Calculated properties

formula; symmetry; case; theory; result
MgZr3N; Pm-3m; -; HSE06 hybrid DFT; density of states within about 0.2 eV of the Fermi energy 0.355 states/eV per atom
B2 TiCo; -; +1% (110) biaxial strain; r2SCAN meta-GGA; "density of states within about 0.2 eV of the Fermi energy 0.594 states/eV per atom; average electron speed at the Fermi level 4.153 10⁵ m/s; near-EF spin polarization 65.61 %; largest local spin magnetic moment μ_spin 1.402 μ_B; strain energy 2.554 meV/atom; half-trace of the in-plane stress tensor (compression negative) 2.972 GPa"